Ni$_5$ZnGa$_4$ in P4/mmm, #123; r²SCAN; B$_0$: 175 GPa
CsZnUTe$_3$ in Cmcm, #63; r2SCAN+rVV10; electron effective mass: 0.44 m₀
TiV2 in I4/mmm; r²SCAN; partial DOS of Ti 3d states at E$_F$ per eV and Ti atom: 0.91; partial DOS of V 3d states at E$_F$ per eV and V atom: 0.82
Cs2BaOs3O12 in R-3m; r²SCAN; D(E$_F$) with spin-orbit interaction: 0.12 per eV per atom
YMo2Ga4 in I4/mmm; r²SCAN; partial DOS of Y 4d states at E$_F$ per eV and Y atom: 0.40; partial DOS of Mo 4d states at E$_F$ per eV and Mo atom: 1.03; partial DOS of Ga 4s states at E$_F$ per eV and Ga atom: 0.025; partial DOS of Ga 4p states at E$_F$ per eV and Ga atom: 0.11
Y$_2$Ti$_2$Ge$_2$C in I4/mmm, #139; r²SCAN; real dielectric function ε$_1$(633 nm): 7.9; imaginary part of the dielectric function at 633 nm: 19
MnFeAl$_2$ in I4/mmm, #139; r²SCAN; abs. cross section per particle volume (small sphere in water, 400–700 nm): 13 μm²/μm³; abs. cross section per particle volume (small sphere in water, 700–1350 nm): 4.4 μm²/μm³
Sc$_6$PdIn$_5$ in Cmmm, #65; r²SCAN; V$_{zz}$ at the Pd nucleus: 0.78 ×10²¹ V/m²; Pd-site field-gradient asymmetry parameter: 0.16; absolute value of eQV_zz/h at the palladium nucleus: 12.5 MHz; highest-frequency Pd NQR line: 3.73 MHz
Fe$_4$ZnGe in C2/m, #12; r²SCAN; volume magnetization μ$_{0M}$: 1.59 T; P(E$_F$): 22 %
V3O4F2 in P21; r2SCAN+U shifted to the HSE06 gap; calculated blueshift of the absorption onset from the bandgap: 0.00 eV; photon energy at which the direct absorption coefficient reaches 10 μm⁻¹: 1.46 eV; α$_{dir}$(589 nm): 22 per μm; theoretical maximum power conversion efficiency of a 0.5 μm thick solar cell from direct absorption: 32.9 %
Sc$_7$Rh$_2$S$_2$ in Imm2, #44; r²SCAN; real dielectric function ε$_1$(633 nm): -0.99; imaginary part of the dielectric function at 633 nm: 12
Pt$_2$Ga in Pmma, #51; r²SCAN; N(E$_F$): 0.15 per eV per atom
Hf$_6$Os$_7$Al$_{16}$ in Fm$\bar{3}$m, #225; r²SCAN; N(E$_F$): 0.53 per eV per atom
FrCaAsO$_4$ in P2$_1$/m, #11; r²SCAN; formation enthalpy: -2.23 eV atom⁻¹
TaVSn in I4mm; r²SCAN; Bader volume averaged over Ta sites: 18.3 Å3; Bader volume averaged over V sites: 12.7 Å3; Bader volume averaged over Sn sites: 21.1 Å3
Sb$_3$AsTe$_3$ in R$\bar{3}$m, #166; HSE; calculated band-gap energy: 0.00 eV